Simulation summary

Crystal	Symmetry	System	Method	Remark	Result
Sc₄Ru₂ZnGa	R3̄m, No. 166	-	PET-MAD-S 1.6 (machine-learned potential)	-	elastic stiffness constant C44 47.28 GPa; ν_VRH 0.295; polycrystalline longitudinal sound velocity 5.254 km s⁻¹; speed of sound (shear waves, polycrystal) 2.833 km s⁻¹; θD from elastic constants 364.0 K
W₂S₂SeTe	Cm, No. 8	2D slab, 1 ML	MS-B86bl	doubtful: it includes the strain energy of another functional's geometry	ΔEf -0.49 eV per atom